Calculated properties

1. initially bare Si(111), with adatoms and rest atoms (2×2), after adsorbing 15.6 Cl per nm², 1.53 nm² cell: r²SCAN+rVV10 (remark: a rebuilt layer, which a real surface needn't reach; from a provisional projection) average back-bond ICOHP to Si before surface modification (bonds that stay intact, surface Si that receives 1 added Cl) -5.07 eV, mean ICOHP of the intact Si–Si back bonds after modification, for surface Si bonded to 1 added Cl -5.43 eV